SiO2(101) (P4_32_12)/MgSe(100) (Fm-3m) by r2SCAN+rVV10 with HSE06 band edges -> valence offset (film less substrate) -3.04 eV, conduction offset (film less substrate) 2.02 eV
ScTaO4(010) (P2/c)/RhF3(01-12) (R-3c) stack by r2SCAN+rVV10 -> work of separation 1.73 J/m², shortest distance across 2.08 Å, interface dipole -1.58 eV
interface between Pb(001) and MgO(001) by r2SCAN+rVV10 -> spacing 3.32 Å
Ti5Te4(100) (I4/m)/TaIr3(100) (Pm-3m) stack by r2SCAN+rVV10 -> work of separation 2.92 J/m², shortest distance across 2.35 Å, contact potential -1.14 eV
film of BaAg2(011) (Imma) on ZnSe(110) (F-43m) by r2SCAN+rVV10 with HSE06 band edges (remark: this method failed a lab check: a barrier's change between two metals on one substrate) -> electron barrier 0.990 eV, hole barrier 1.35 eV
P21 HfZrO4(001) [ferroelectric hafnia (100)] on Cmc21 Si2N2O(110) by r2SCAN+rVV10 -> work of separation 2.82 J/m², shortest distance across 1.66 Å, interface dipole -0.560 eV
InGaSb2(100) (P-4m2) [zincblende (110)]/Cu3NbSe4(110) (P-43m) by r2SCAN+rVV10 with HSE06 band edges -> valence offset (film less substrate) 0.991 eV, conduction offset (film less substrate) -1.05 eV
TiN(100) (Fm-3m)/CdAs2(110) (I4_122) stack by r2SCAN+rVV10 (remark: this method failed a lab check: work of separation) -> work of separation 0.795 J/m²